First-principles data

CrVO4-type indium phosphate by r²SCAN -> density 4.78 g/cm³, energy above competing phases -60 meV/atom, cohesive energy 5.11 eV/atom [lab value: density = 4.828 g/cm³ (orthorhombic)]